Calculations on the (102) surface of Tl2PbBi [P4/mmm] with r2SCAN meta-GGA yield a work function φ of 3.79 eV. Calculations on the (213) surface plane of RuBe3 [I4/mmm] with r2SCAN meta-GGA yield a work function φ of 4.67 eV. In the lab, W2C (phase not stated) shows a work function of 4.58 eV (thermionic emission). With r2SCAN meta-GGA, we obtain for the (121) surface of W2C [Pbcn] a work function φ of 4.80 eV. Calculations on the (111) surface plane of FeCoB [Fmmm] with r2SCAN meta-GGA yield a work function φ of 4.38 eV. With r2SCAN meta-GGA, we obtain for the (301) surface of Th2ScGa2 [P4/mbm] a work function φ of 3.47 eV. Calculations on the (100) surface plane of rock-salt yttrium arsenide with r²SCAN+rVV10 yield a work function φ of 4.01 eV. With r2SCAN meta-GGA, we obtain for the (10-13) surface plane of Ti5N4 [P-3m1] a work function φ of 3.24 eV. With r2SCAN meta-GGA, we obtain for the (0001) surface plane of Ca2Al3Si [R-3m] a work function φ of 2.83 eV. Calculations on the (210) surface plane of scandium monogermanide (ScGe) [Pnma] with r2SCAN meta-GGA yield a work function φ of 4.21 eV. Calculations on the (11-22) surface of Zr3O [P6322] with r2SCAN meta-GGA yield a work function φ of 3.24 eV. With r2SCAN meta-GGA, we obtain for the (131) surface plane of Ti3Zn2Ga [Cmmm] a work function φ of 4.41 eV. Calculations on the (10-12) surface of YPt2Sn [P63/mmc] with r2SCAN meta-GGA yield a work function φ of 3.87 eV. Calculations on the (2-1-11) surface of Zr6O [P-31m] with r2SCAN meta-GGA yield a work function φ of 3.66 eV. Calculations on the (10-10) surface plane of ZrNbGa [P6_3/mmc] with r²SCAN+rVV10 yield a work function φ of 3.83 eV. With r2SCAN meta-GGA, we obtain for the (210) surface of IrO2 [Pa-3] a work function φ of 5.72 eV. With r2SCAN meta-GGA, we obtain for the (113) surface plane of Mn6AlGe [P4/mmm] a work function φ of 4.31 eV. Calculations on the (111) surface plane of Nb3Tc [Fm-3m] with r2SCAN meta-GGA yield a work function φ of 3.65 eV. Calculations on the (331) surface plane of Hf2ReCu [Fm-3m] with r2SCAN meta-GGA yield a work function φ of 3.96 eV. Calculations on the (103) surface plane of TaV3C [Pnma] with DFT (PBEsol) yield a work function φ of 4.28 eV. With r2SCAN meta-GGA, we obtain for the (210) surface plane of La3HgN [Pm-3m] a work function φ of 2.61 eV. With r2SCAN meta-GGA, we obtain for the (10-10) surface plane of Sc2CdN [P6_3/mmc] a work function φ of 3.30 eV. With r2SCAN meta-GGA, we obtain for the (331) surface plane of V2ReOs [Fm-3m] a work function φ of 4.48 eV. With r2SCAN meta-GGA, we obtain for the (001) surface plane of CaTa2Ru3 [P4/mmm] a work function φ of 2.29 eV. Calculations on the (10-14) surface of Ca2Pd6Sb [R-3m] with r2SCAN meta-GGA yield a work function φ of 4.16 eV. With r2SCAN meta-GGA, we obtain for the (011) surface plane of HfZr2O [C2/c] a work function φ of 3.28 eV. Experiment gives VN (Fm-3m) a work function of 2.75 eV (thermionic emission). With DFT (PBEsol), we obtain for the (11-20) surface plane of WC-type vanadium mononitride a work function φ of 4.15 eV. With r²SCAN+rVV10, we obtain for the (10-10) surface of Sc3Bi2Se [P63/mmc] a work function φ of 4.39 eV. Calculations on the (22-43) surface plane of CaTi11B24 [R-3m] with r2SCAN meta-GGA yield a work function φ of 4.14 eV. Calculations on the (210) surface plane of Tm2Cu2Hg [P4/mbm] with r2SCAN meta-GGA yield a work function φ of 4.04 eV. Calculations on the (112) surface plane of Ta4GeB [P4/nbm] with r2SCAN meta-GGA yield a work function φ of 3.98 eV. Calculations on the (11-20) surface plane of Pd12Cu6Sb [R-3] with r2SCAN meta-GGA yield a work function φ of 4.82 eV. With r2SCAN meta-GGA, we obtain for the (001) surface plane of Sr2GaO4 [I4/mmm] a work function φ of 4.35 eV.